Simulation summary

Formula & System & Functional & Maximum first-shell bond length around hafnium [angstrom] & Strain perpendicular to the (001) plane [%] \\
\hline
ferroelectric orthorhombic hafnium oxide & -1% (001) biaxial strain & DFT-r2SCAN & 2.220 & 0.627 \\